Simulation summary

Q: What does r2SCAN shifted to the HSE06 gap give for Na$_2$LiF$_3$ [No. 71]?
A: The photon energy hν at the 1 per micron onset of direct absorption is 9.16 eV, the computed energy difference ΔE (absorption onset minus band gap) is 0.03 eV, the photon energy hν at the 10 per micron onset of direct absorption is 9.54 eV, the direct optical absorption coefficient α at λ = 589 nm is 0.00 per μm and the ideal PCE at 0.5 μm absorber thickness (direct transitions only) is 0.0 %.

Task: estimate the DFT (r2SCAN) result for Ag$_7$PSe$_6$ argyrodite.
Answer: distance between the nearest phosphorus and selenium atoms 2.22 angstrom and distance between the nearest silver and selenium atoms 2.51 angstrom